Calculated properties

Task: estimate the PET-OMAD-S (machine-learned potential) result for neutral V_Pb (next to 1 S, 2 Se and 2 Te) in Pb6S4SeTe (Cm, No. 8) (pure-element reservoirs, 36-atom supercell) (remark: doubtful: it includes the strain energy of another functional's geometry).
Answer: defect formation energy 1.81 eV

Task: estimate the GGA-PBEsol result for Si_Al (next to 2 As and 2 P) in Al4As5Ga3P2 (I-4m2, No. 119) (1 of 8 replaced).
Answer: substitutional energy 1.60 eV